First-principles data

a photodiode's simulation (drift-diffusion, with HSE06's gap and AMSET on r2SCAN's bands) predicts that SnCd8Si3O16 (C222, no. 21) (wavelength: 365, thickness: 1000, diameter: 30, bias: 2, gap: HSE06, bands: semilocal) has a photodiode bandwidth of 0.40 GHz, a quantum efficiency at 365 nm of 53 %, a bandwidth-efficiency product of 0.21 GHz and a saturation current density of 158.6 A/cm².